First-principles data

1. am-InGaZnO₄, O atom (bonded to 2 Ga and 1 Zn; 3.42 Å from the defect) at interstitial H (charge -1; as a hydroxyl; nearest metals Ga at 2.5 Å, Ga at 2.7 Å, In at 2.7 Å, Zn at 2.7 Å and Ga at 2.8 Å): r2SCAN (remark: such values missed their lab check; a learned potential made the glass; it may ionize in a larger cell; metals trap two of the electrons, and in HSE06 such forms are almost never as stable as charge +1; includes a lasting rearrangement of the glass) ¹⁷O quadrupolar coupling constant C_Q 5.82 MHz, quadrupole asymmetry parameter η 0.40
2. amorphous SiO₂ slab bearing 4.1 OH per square nanometer of surface, band of the Si-O stretch of OH bonded to Si (mixed with the motion of the slab's own bonds; the lower in wavenumber of 2 such; one mode per cell) at the reacting site before the step O-H* + Si(nPr)Cl3 → O-Si(nPr)Cl2* + HCl, 1.5 nm² per periodic cell: r²SCAN+rVV10 (remark: one small patch, and a learned potential made the glass) average length of the bonds undergoing the stretching vibration 1.633 Å, Cartesian harmonic force constant k coupling the two atoms along their bond 25.9 eV/Å²